Simulation summary

* amorphous In-Zn-O with In:Zn = 1:2, O atom (of a hydroxyl; neighbours Zn at 2.05 Å (which has 4 O), Zn at 2.23 Å (4 O), In at 2.29 Å (6 O), Zn at 2.44 Å (5 O); H at 0.972 Å; 0.97 Å from the defect) at interstitial H (charge +1; as a hydroxyl; nearest metals Zn at 2.4 Å, Zn at 2.6 Å, Zn at 2.6 Å, In at 2.7 Å and Zn at 2.8 Å), 1 eV broadening applied, energy calibrant: measured ZnO peak: LAK with a full core hole on r2SCAN geometries (remark: not checked against measurements; a learned potential made the glass) peak absorption cross section at the oxygen K edge (1st peak out of 2) 1.33 Mb, O K-edge absorption cross section at the 2nd of 2 peaks 0.44 Mb
* amorphous Ga-Zn-O with Ga:Zn = 1:1, O atom (neighbours Zn at 1.89 Å (which has 4 O), Zn at 1.90 Å (4 O), Zn at 1.91 Å (4 O)), no defects, quench #3, broadening = 1 eV, energy calibrated to expt. ZnO peak: r2SCAN with half a core hole (remark: not checked against measurements; a learned potential made the glass) peak absorption cross section at the oxygen K edge (1st peak out of 3) 1.16 Mb, O K-edge absorption cross section at the 2nd of 3 peaks 0.64 Mb, O K-edge XANES peak cross-section (peak 3 of 3) 0.55 Mb
* amorphous InGaZnO4 of low density (5.53 g/cm³), O atom (neighbours Ga at 1.82 Å (which has 4 O), Ga at 1.83 Å (4 O), In at 2.10 Å (5 O)), defect-free, quenched sample 8, 1 eV broadening, energy scale calibrated to ZnO's measured peak: r2SCAN with half a core hole (remark: not checked against measurements; a learned potential made the glass) peak absorption cross section at the oxygen K edge (1st peak out of 2) 0.63 Mb, O K-edge absorption cross section at the 2nd of 2 peaks 1.29 Mb
* amorphous In-Ga-O with In:Ga = 1:5, O atom (neighbours Ga at 1.90 Å (which has 4 O), Ga at 1.93 Å (4 O), Ga at 1.98 Å (4 O); 3.88 Å from the defect) at an O vacancy (charge +2; the missing O was bonded to 3 Ga; nearest metals Ga at 2.0 Å, Ga at 2.1 Å, Ga at 2.5 Å, In at 3.0 Å and Ga at 3.3 Å), 1 eV broadening applied, energy calibrant: measured ZnO peak: r2SCAN with half a core hole (remark: not checked against measurements; a learned potential made the glass) peak absorption cross section at the oxygen K edge (1st peak out of 2) 1.27 Mb, O K-edge absorption cross section at the 2nd of 2 peaks 1.15 Mb
* amorphous In-Ga-O with In:Ga = 1:1, O atom (neighbours Ga at 2.00 Å (which has 4 O), In at 2.15 Å (5 O), In at 2.24 Å (6 O), In at 2.39 Å (6 O); 2.19 Å from the defect) at an O vacancy (charge +2; the missing O was bonded to 1 In and 3 Ga; nearest metals Ga at 2.2 Å, Ga at 2.3 Å, Ga at 2.3 Å, In at 2.7 Å and Ga at 3.0 Å), 1 eV broadening applied, energy calibrant: measured ZnO peak: LAK with a full core hole on r2SCAN geometries (remark: not checked against measurements; a learned potential made the glass) peak absorption cross section at the oxygen K edge (1st peak out of 3) 1.39 Mb, O K-edge absorption cross section at the 2nd of 3 peaks 0.49 Mb, O K-edge XANES peak cross-section (peak 3 of 3) 0.74 Mb
* amorphous Ga-Zn-O with Ga:Zn = 1:5, O atom (neighbours Zn at 1.92 Å (which has 4 O), Zn at 1.96 Å (4 O), Zn at 1.96 Å (4 O), Zn at 2.00 Å (4 O)), no defects, quench #7, broadening = 1 eV, energy calibrated to expt. ZnO peak: r2SCAN with a full core hole (remark: not checked against measurements; a learned potential made the glass) peak absorption cross section at the oxygen K edge (1st peak out of 4) 0.92 Mb, O K-edge absorption cross section at the 2nd of 4 peaks 1.09 Mb, O K-edge XANES peak cross-section (peak 3 of 4) 0.48 Mb, maximum cross-section of the 4th of 4 peaks in the O K-edge absorption spectrum 0.44 Mb
* amorphous In-Ga-Zn oxide (In:Ga:Zn = 3:2:1), O atom (neighbours Ga at 1.84 Å (which has 4 O), Ga at 1.88 Å (4 O), Zn at 2.00 Å (5 O)), defect-free, quenched sample 8, 1 eV broadening, energy scale calibrated to ZnO's measured peak: r2SCAN with a full core hole (remark: not checked against measurements; a learned potential made the glass) peak absorption cross section at the oxygen K edge (1st peak out of 3) 1.06 Mb, O K-edge absorption cross section at the 2nd of 3 peaks 1.07 Mb, O K-edge XANES peak cross-section (peak 3 of 3) 0.39 Mb
* a-InGaZnO (In:Ga:Zn = 1:4:1), O atom (neighbours Ga at 1.92 Å (which has 4 O), Zn at 1.95 Å (4 O), Ga at 2.00 Å (5 O), Ga at 2.01 Å (4 O); 2.87 Å from the defect) at an O vacancy (charge 0; the missing O was bonded to 2 Ga; nearest metals Ga at 1.7 Å, Ga at 1.7 Å, Zn at 2.7 Å, Ga at 2.9 Å and Zn at 3.1 Å), 1 eV broadening applied, energy calibrant: measured ZnO peak: r2SCAN with half a core hole (remark: not checked against measurements; a learned potential made the glass) peak absorption cross section at the oxygen K edge (1st peak out of 2) 1.25 Mb, O K-edge absorption cross section at the 2nd of 2 peaks 1.07 Mb
* a-InGaZnO (In:Ga:Zn = 1:1:4), O atom (of a hydroxyl; neighbours Ga at 1.87 Å (which has 4 O), Ga at 1.94 Å (5 O); H at 0.990 Å; 0.99 Å from the defect) at interstitial H (charge +1; as a hydroxyl; nearest metals Zn at 2.3 Å, Ga at 2.4 Å, Zn at 2.5 Å, Ga at 2.6 Å and Zn at 3.1 Å), 1 eV broadening applied, energy calibrant: measured ZnO peak: r2SCAN with half a core hole (remark: not checked against measurements; a learned potential made the glass; includes a lasting rearrangement of the glass) peak absorption cross section at the oxygen K edge (1st peak out of 2) 0.82 Mb, O K-edge absorption cross section at the 2nd of 2 peaks 1.53 Mb